Compound  Symmetry  Case  Method  Remark  Result
Al4SnO8  C2/m  -  r²SCAN  -  lattice contribution to the thermal conductivity at room temperature, maximized over direction (Boltzmann equation, r2SCAN functional) 30.85 W m⁻¹ K⁻¹
SrYScTe4  Pnma  temperature: 300  r²SCAN  -  lattice contribution to the thermal conductivity at room temperature, maximized over direction (Boltzmann equation, r2SCAN functional) 2.13 W m⁻¹ K⁻¹; average lattice thermal conductivity κL at room temperature without isotope scattering (Boltzmann transport equation, r2SCAN) 1.34 W m⁻¹ K⁻¹; four-phonon scattering fraction for heat-carrying modes at room temperature from the Boltzmann transport equation with r2SCAN 14.4 %; phonon mean free path at 50% cumulative lattice thermal conductivity at room temperature (BTE, r2SCAN) 16.5 nm; a-axis lattice thermal conductivity at room temperature (r2SCAN, phonon BTE) 0.85 W m⁻¹ K⁻¹; BTE-calculated b-direction phonon thermal conductivity κph at room temperature in r2SCAN 2.13 W m⁻¹ K⁻¹
NaSmTe2  R-3m  temperature: 300  r²SCAN  -  lattice contribution to the thermal conductivity at room temperature, maximized over direction (Boltzmann equation, r2SCAN functional) 2.35 W m⁻¹ K⁻¹; average lattice thermal conductivity κL at room temperature without isotope scattering (Boltzmann transport equation, r2SCAN) 1.93 W m⁻¹ K⁻¹; four-phonon scattering fraction for heat-carrying modes at room temperature from the Boltzmann transport equation with r2SCAN 15.0 %; phonon mean free path at 50% cumulative lattice thermal conductivity at room temperature (BTE, r2SCAN) 15.2 nm; a-axis lattice thermal conductivity at room temperature (r2SCAN, phonon BTE) 2.35 W m⁻¹ K⁻¹; BTE-calculated b-direction phonon thermal conductivity κph at room temperature in r2SCAN 2.35 W m⁻¹ K⁻¹
NdZnSbO  P4/nmm  -  r²SCAN  -  lattice contribution to the thermal conductivity at room temperature, maximized over direction (Boltzmann equation, r2SCAN functional) 4.13 W m⁻¹ K⁻¹
Mg3ZnS4  P-43m  -  r²SCAN  -  lattice contribution to the thermal conductivity at room temperature, maximized over direction (Boltzmann equation, r2SCAN functional) 17.75 W m⁻¹ K⁻¹
LaYO2(O2)  Cm  -  r²SCAN  -  lattice contribution to the thermal conductivity at room temperature, maximized over direction (Boltzmann equation, r2SCAN functional) 9.36 W m⁻¹ K⁻¹
CdAsP  I2_12_12_1  -  r²SCAN+rVV10  -  lattice contribution to the thermal conductivity at room temperature, maximized over direction (Boltzmann equation, r2SCAN functional) 6.13 W m⁻¹ K⁻¹
Cu2InGaSe4  I-4  -  r²SCAN  -  lattice contribution to the thermal conductivity at room temperature, maximized over direction (Boltzmann equation, r2SCAN functional) 6.57 W m⁻¹ K⁻¹
Ba2CrNbO6  R-3m  temperature: 300  r²SCAN  without scattering by spins  lattice contribution to the thermal conductivity at room temperature, maximized over direction (Boltzmann equation, r2SCAN functional) 3.97 W m⁻¹ K⁻¹; average lattice thermal conductivity κL at room temperature without isotope scattering (Boltzmann transport equation, r2SCAN) 3.84 W m⁻¹ K⁻¹; a-axis lattice thermal conductivity at room temperature (r2SCAN, phonon BTE) 3.75 W m⁻¹ K⁻¹; BTE-calculated b-direction phonon thermal conductivity κph at room temperature in r2SCAN 3.75 W m⁻¹ K⁻¹; lattice thermal conductivity along the c axis at room temperature (BTE, r2SCAN) 3.97 W m⁻¹ K⁻¹
InGaN2  Pmc2_1  -  r²SCAN  -  lattice contribution to the thermal conductivity at room temperature, maximized over direction (Boltzmann equation, r2SCAN functional) 87.44 W m⁻¹ K⁻¹
Sr2GaSbO6  R-3  temperature: 300  r²SCAN  -  lattice contribution to the thermal conductivity at room temperature, maximized over direction (Boltzmann equation, r2SCAN functional) 2.98 W m⁻¹ K⁻¹; average lattice thermal conductivity κL at room temperature without isotope scattering (Boltzmann transport equation, r2SCAN) 2.71 W m⁻¹ K⁻¹; four-phonon scattering fraction for heat-carrying modes at room temperature from the Boltzmann transport equation with r2SCAN 19.2 %; phonon mean free path at 50% cumulative lattice thermal conductivity at room temperature (BTE, r2SCAN) 2.1 nm; a-axis lattice thermal conductivity at room temperature (r2SCAN, phonon BTE) 2.57 W m⁻¹ K⁻¹; BTE-calculated b-direction phonon thermal conductivity κph at room temperature in r2SCAN 2.57 W m⁻¹ K⁻¹
FeIrO4  P2/c  temperature: 300  r²SCAN  without scattering by electrons or spins; metallic, and in good metals electrons carry most of the heat; the lattice part leaves out scattering by electrons, so may be too high  lattice contribution to the thermal conductivity at room temperature, maximized over direction (Boltzmann equation, r2SCAN functional) 17.07 W m⁻¹ K⁻¹; average lattice thermal conductivity κL at room temperature without isotope scattering (Boltzmann transport equation, r2SCAN) 13.32 W m⁻¹ K⁻¹; a-axis lattice thermal conductivity at room temperature (r2SCAN, phonon BTE) 11.70 W m⁻¹ K⁻¹; BTE-calculated b-direction phonon thermal conductivity κph at room temperature in r2SCAN 11.41 W m⁻¹ K⁻¹; lattice thermal conductivity along the c axis at room temperature (BTE, r2SCAN) 16.66 W m⁻¹ K⁻¹
Mg4CdS5  R3m  -  r²SCAN+rVV10  -  lattice contribution to the thermal conductivity at room temperature, maximized over direction (Boltzmann equation, r2SCAN functional) 17.40 W m⁻¹ K⁻¹
Sc2TeO6  P321  -  r²SCAN  -  lattice contribution to the thermal conductivity at room temperature, maximized over direction (Boltzmann equation, r2SCAN functional) 7.88 W m⁻¹ K⁻¹
stannite-type Ag2ZnSnS4  -  -  r²SCAN  -  lattice contribution to the thermal conductivity at room temperature, maximized over direction (Boltzmann equation, r2SCAN functional) 1.60 W m⁻¹ K⁻¹
CuGa3As2Se2  P-4m2  -  r²SCAN+rVV10  -  lattice contribution to the thermal conductivity at room temperature, maximized over direction (Boltzmann equation, r2SCAN functional) 13.01 W m⁻¹ K⁻¹